{"formula": "rhombohedral Ga₂Al₅As₂Sb₅", "sg": "R3m", "xc": "GGA-PBEsol", "remark": "doubtful: the gap is so narrow that the bands may be inverted", "hole mass (harmonic mean over directions) [m_e]": 0.119}
{"formula": "tetragonal MgTaPtAu", "sg": "I4̄m2", "xc": "GGA-PBEsol", "energy of formation [eV per atom]": -0.50}
{"formula": "CuAlTiSe4", "sg": "I-4", "xc": "HSE06", "calculated band gap [eV]": 1.94}
{"formula": "monoclinic BeCd₂SSe₂", "sg": "Cm", "xc": "PET-OMat-S+D3(BJ) (machine-learned potential)", "bulk modulus [GPa]": 61}
{"formula": "hexagonal RbGaAsH", "sg": "P6₃mc", "case": "using the RbAlAsH cell parameters", "xc": "DD-r²SCANH", "calculated band gap [eV]": 1.94}
{"formula": "rhombohedral TiTaV₂O₆", "sg": "R3", "xc": "r²SCAN", "remark": "doubtful: the average over energy may be far from the value at the Fermi level itself, and can even change the other way", "density of states within about 0.2 eV of the Fermi level [states/eV per atom]": 0.240, "spin polarisation near the Fermi level [%]": -81.78}
{"formula": "KLiZnO2", "sg": "C2/m", "xc": "GAM", "remark": "doubtful: it includes the strain energy of another functional's geometry", "energy of formation [eV per atom]": -1.31}
{"formula": "orthorhombic ZrSPo", "sg": "Pnma", "xc": "PET-MAD-S 1.6+D3(BJ) (machine-learned potential)", "volume [Å³ per atom]": 28.0}
{"formula": "tetragonal Pd₆InSb", "sg": "P4/mmm", "xc": "GGA-PBEsol", "energy of formation [eV per atom]": -0.47}
{"formula": "monoclinic MgAgCl₃", "sg": "P2₁/m", "xc": "AK13", "calculated smallest direct gap [eV]": 4.804}
{"formula": "monoclinic Mo₅CrN₆", "sg": "C2/m", "xc": "r²SCAN+rVV10", "net moment [μB per atom]": 0.27}
{"formula": "LuVF6", "sg": "Fm-3m", "xc": "TPSS", "remark": "doubtful: the average over energy may be far from the value at the Fermi level itself, and can even change the other way", "density of states within about 0.2 eV of the Fermi level [states/eV per atom]": 0.930}